Calculated properties

[r²SCAN with a full core hole] amorphous oxide with a metal composition of In:Ga:Zn = 5:1:6, O atom (of a hydroxyl; neighbours Zn at 2.04 Å (which has 4 O), Zn at 2.22 Å (5 O), In at 2.52 Å (6 O); H at 0.970 Å; 0.97 Å from the defect) at interstitial H (charge +1; as a hydroxyl; nearest metals Zn at 2.4 Å, Ga at 2.6 Å, Zn at 2.6 Å, Zn at 2.7 Å and In at 2.8 Å), spectrum broadened by 1 eV, photon energies calibrated using the experimental ZnO peak (remark: not checked against measurements; a learned potential made the glass): cross section at the 1st of 2 maxima in the O K-edge NEXAFS spectrum = 1.42 Mb, O K-edge XAS intensity at the top of peak 2 of 2 (as a cross section) = 0.59 Mb
[r²SCAN with HSE06 band edges] monoclinic HfO₂, interstitial W (Wᵢ) (remark: a lower state may be missing): lowest stable charge state = -2 e